Simulation summary

We ran PBEsol on a (001) slab of caesium triiodide (CsI₃) (space group Pnma, no. 62) (10.1 Å thick film) and found that its electron affinity is 4.04 eV.
In experiments on HfO2 (phase not stated), the electron affinity is 2.5 eV. We ran PBEsol on the (010) surface of monoclinic HfO2 (space group P21/c) (7.7 Å film) and found that its electron affinity is 1.81 eV.